- (101)-oriented α-cristobalite SiO2 with 4.9 single surface silanol groups per square nanometer, etch step (*O)HfF3 + HF(g) + H2O(g) → *OH + HfF4(g) + H2O(g) (HF breaking the last Hf-O back bond, with H2O as the proton's relay; once the site has reacted with 2 HF; Hf in place of the reacting Si atom; the site also has a dative bond to *OH), periodic slab with a lateral area of 1.63 nm²: RPBE//r²SCAN+rVV10 (remark: r2SCAN+rVV10 missed its lab check on barriers; a barrierless path may exist; a higher saddle may lie on the way; the reference surface relaxed to a lower form; the saddle covers only a later part of the step) E_a from the start of the path 0.83 eV, transition-state energy relative to the separated reactants 0.38 eV, ΔE_overall (maximum of later-state minus earlier-state energy, incl. desorption) 1.07 eV
- (2×1)-reconstructed Si(100) surface with each dimer atom capped by a single Cl, etch step (*Si)2(*SiCl)SiCl + HCl(g) → (*Si)2SiCl2 + *SiHCl (HCl breaking the Si-Si dimer bond; biaxially strained by -2%), periodic slab with a lateral area of 1.14 nm²: RPBE//r²SCAN+rVV10 (remark: r2SCAN+rVV10 missed its lab check on barriers) energy barrier from the adsorbed reactants to the transition state 2.43 eV, transition-state energy relative to the separated reactants 2.47 eV, backward activation energy E_a,b 1.36 eV, overall activation barrier ΔE‡ (largest uphill difference between any state and a subsequent one) 2.47 eV